Computed values

NiPdAuIn in F-43m was studied in r2SCAN meta-GGA, where its average QTAIM charge of Ni equals 0.06 e, its average QTAIM charge of Pd equals -0.31 e, its average QTAIM charge of Au equals -0.48 e and its average QTAIM charge of In equals 0.72 e.

Ba3Fe2PdO9 in P-3m1 was studied in r²SCAN+U, where its number of electrons in occupied 2p states per O atom equals 5.1 and its mean energy of the filled oxygen 2p states measured from the Fermi level equals -2.09 eV.

Sc5PTe5 in C2/m was studied in r²SCAN+rVV10, where its orbital-resolved DOS at EF for Sc 3d (eV⁻¹ per Sc atom) equals 0.86, its orbital-resolved DOS at EF for P 3p (eV⁻¹ per P atom) equals 0.040, its orbital-resolved DOS at EF for Te 5s (eV⁻¹ per Te atom) equals 0.002 and its orbital-resolved DOS at EF for Te 5p (eV⁻¹ per Te atom) equals 0.068.

Sc2Ag in Pnma was studied in r2SCAN meta-GGA, where its free-carrier plasma frequency equals 1.64 eV, its rms electron group velocity at EF equals 1.90 ×10⁵ m/s, its λ × ρ0 equals 38.7 ×10⁻¹⁶ Ω m², its lowest plasma frequency ωp equals 1.21 eV, its max. plasma freq. equals 2.02 eV and its figure of merit ρλ along the optimal transport axis equals 28.9 ×10⁻¹⁶ Ω m².